Computed values

reaction Ru(PhEt)(chd)* → Ru(PhEt)* + chd* on Ru(0001), PhEt: ethylbenzene, chd: 1,3-cyclohexadiene by optB88-vdW//rev-vdW-DF2 (remark: this method puts whole depositions too far uphill) => ΔE of reaction with adsorbates at infinite separation -2.26 eV
amorphous oxide of Ga and Zn in the atomic ratio 2:1, O atom (bonded to 1 Ga and 2 Zn; 2.35 Å from the defect) at interstitial H (charge -1; as a hydroxyl; nearest metals Ga at 2.5 Å, Ga at 2.5 Å, Zn at 2.6 Å, Zn at 2.7 Å and Ga at 3.1 Å) by LAK on r²SCAN geometries (remark: such values missed their lab check; a learned potential made the glass; metals trap two of the electrons, and in HSE06 such forms are almost never as stable as charge +1; includes a lasting rearrangement of the glass; the sign means little, as η is near 1) => C_Q (e²qQ/h) of ¹⁷O 4.40 MHz
otherwise H-covered 3C-SiC(001)-2×1, reaction C2H2(g) → C2H2* (addition to dangling bonds; one C atom bonds to each site) at the two atoms of one dimer (bare Si and bare Si), 1.52 nm² cell by r²SCAN+rVV10 => shorter of the two new C-Si bond distances in the product 1.90 Å, R_C–Si (product, longer of two bonds formed) 1.90 Å
boron-doped 4H-SiC (P6_3mc) with [B_Si] = 3.8×10²⁰ cm⁻³ (0.781% of that sublattice), uncharged dopants in a regular array, each on a hexagonal site next to 4 carbon atoms, r2SCAN lattice as before doping, 3m symmetry at the dopant, SOC ignored by TASK on r²SCAN geometries (remark: the same calculation in HSE06 missed its lab check; another form is close in energy, and other methods may prefer it) => calculated bandgap shift of the undoped host with the same number of holes and a uniform compensating background 0.010 eV, conductivity effective mass of the undoped host with an equal hole concentration in jellium 1.14 m0, bare plasma frequency ω_p of the pristine host at equal hole density in a uniform neutralising background 0.677 eV
Al3Sc in Pm-3m, free-standing 1.02 nm thick (100) film, 5 atomic layers, both faces Al-terminated, with 6 N atoms/nm² adsorbed in an ordered layer on the top face by r2SCAN meta-GGA (remark: this method missed its lab check on elements' work functions) => WF (avg. of top and bottom faces) 4.32 eV
fluorinated α-Al2O3(0001), with 10.2 F per nm², reaction Al* + 3 F* + 3 Sn(acac)2(g) → Al vacancy + Al(acac)3(g) + 3 SnF(acac)(g) at a top Al atom (originally bonded to 3 F and 3 O), in a rebuilt form of the surface, 1.37 nm² cell by ωB97M-V//r²SCAN+rVV10 (remark: r2SCAN+rVV10 missed its lab check on which materials etch; the starting site has a lower form; the surface has many rebuilt forms, and lower ones may exist) => energy change of the overall reaction per etched atom 2.80 eV
LaLuO3 crystallized in a perovskite lattice, P21/m film in (001) orientation, strained +1% along both in-plane directions, a ≤ b in the pseudocubic basis by PBEsol on r²SCAN+rVV10 geometries (remark: this method missed its lab check) => high-frequency dielectric constant along a 4.71, ε_∞ along b 4.51, high-frequency relative permittivity parallel to the c axis 4.69
CrB-type scandium monosilicide, r²SCAN meta-GGA geometry, axes labelled b, a, c from longest to shortest by HSE06 + Boltzmann transport with a constant mean free path (remark: the same calculation in r2SCAN missed its lab check; so anisotropic that a polycrystal's value can lie far from the mean) => ordinary low-field Hall coefficient R_H for B ∥ a at 295 K (negative for electrons) 0.208 ×10⁻¹⁰ m³/C, normal Hall coefficient at 295 K (low field along b, negative for n-type conduction) 0.172 ×10⁻¹⁰ m³/C, 295 K low-field ordinary Hall coefficient (B along c, electrons negative, holes positive) 3.22 ×10⁻¹⁰ m³/C, low-field ordinary Hall constant at 295 K, averaged over field directions (positive if hole-like) 1.20 ×10⁻¹⁰ m³/C